Computed values

Compound  Space group  System  Theory  Remark  Residual electrical resistivity [uOhm cm]  Residual electrical resistivity normalized by defect concentration [μΩ cm per % of sites]
orthorhombic ZrSi2  Cmcm  randomly placed Zr vacancies, 11.8 per 100 lattice sites, or 35% of the Zr sites, atoms at rest, averaged over directions  LDA + Kubo-Greenwood on PBEsol geometries  not checked against measurements; many defects may have changed form on relaxing; a cell changed shape, which a film might not allow  155  13